DFT-r2SCAN gives the (010) surface of Sc2Co5B4 (Fmmm) (remark: on (010), next to Co and Sc) a r2SCAN dissociative adsorption energy of H2 (adjacent fragments) of -2.60 eV.
DFT-HSE06 gives Sr4Zr3TiO12 (P2_1) a calculated energy gap of 4.65 eV.
DFT-r2SCAN gives Ca6Sn2O (Fm-3m) a calculated density of 3.45 g/cm³, a decomposition energy ΔE_d (compound minus competing phases) of 30 meV atom⁻¹ and a cohesive energy per atom of 3.66 eV/atom.
the study of doping limits (r2SCAN+rVV10, against HSE06's band edges) gives BaSc2Te4 (Pnma) an n-type doping limit below the CBM of -0.57 eV and a p-type Fermi level limit above E_v of -0.66 eV.
DFT-r2SCAN gives CsPd2Te3 (P-3m1) a net magnetization of 0.00 Bohr magnetons per atom.
DFT-HSE06 predicts that Ba2CdGe2O7 (P-42_1m) has a calculated energy gap of 4.63 eV.
DFT-r2SCAN gives the (10-1) facet of La6As5Se (C2/m) a work function Φ of 3.08 eV.
DFT-r2SCAN predicts that La3V2N6 (I4/mmm) has a contribution of {001} to the surface area of the equilibrium crystal shape (ECS) of 37.1 %.
DFT-r2SCAN predicts that ZrFe6Ge6 (P6/mmm) has a modulus of rigidity (G) of 89 GPa and an E of 222 GPa.
DFT-HSE06 predicts that Cs2K4Zn2O5 (P42/mnm) has a calculated energy gap of 3.09 eV.
DFT-HSE06 gives TcSb2 (Pnnm) a calculated energy gap of 0.00 eV.
r2SCAN+rVV10 predicts that the (010) facet of SbS2 (C2/m) (atoms: as cut) has a semilocal ionization energy of 5.39 eV and an EA (semi-local DFT) of 4.18 eV.
DFT-r2SCAN predicts that Pb4Bi (R-3m) has a net magnetization of 0.00 Bohr magnetons per atom.
DFT-r2SCAN gives Mg5Au2 (Ibam) a net magnetization of 0.00 Bohr magnetons per atom.
DFT-HSE06 gives Ti2VO6 (P4_2/mnm) a calculated direct band gap of 2.80 eV, a calculated density of 4.44 g/cm³ and a decomposition energy ΔE_d (compound minus competing phases) of 46 meV atom⁻¹.
r2SCAN+U predicts that Na2MnSnO4 (P2/c) has a site magnetic moment (max.) of 4.24 μ_B, a J_s of 0.00 T and an energetic preference for ferromagnetism over the lowest-lying alternative ordering of -15 meV per magnetic atom.
derived from HSE06, and from the study of self-trapping (r2SCAN, with the carrier's self-interaction removed) gives LiMgAlH6 (P321) a calculated band gap E_g less the depth of the STH state of 2.49 eV.
r2SCAN+rVV10 predicts that Fe2Al2Se5 (P-3m1) (remark: the magnetic order is undecided) has a site magnetic moment (max.) of 3.37 μ_B and a J_s of 0.00 T.
DFT-r2SCAN gives Zn4Al (R-3m) a bulk modulus of 88 GPa.
r2SCAN+rVV10 predicts that Li3CeBi2 (P-3m1) has an elongation of the crystal's equilibrium form of 1, an ECS flatness of 1.19, a Wulff area fraction of the main facet family of 72 %, a Wulff-shape surface energy Σγ_hkl A_hkl/ΣA_hkl of 0.631 J/m2, a 5 nm particle formation energy of -0.699 eV/atom and an equilibrium morphology sphericity of 0.86.
DFT-r2SCAN predicts that delta-Pd2Al3 (P-3m1) has an E_form of -0.80 eV/atom.
DFT-r2SCAN predicts that Zn3Ta2O8 (C2/c) has a modulus of rigidity (G) of 46 GPa and an E of 124 GPa.
DFT-HSE06 gives AsSe (Pbcn) a calculated energy gap of 0.73 eV. Experimentally, AsSe (amorphous) has an optical gap of 2.0 eV (approximate).
DFT-r2SCAN predicts that the (201) facet of SrCaTi2O6 (Pmc2_1) has a surface energy σ of 1.28 J/m2.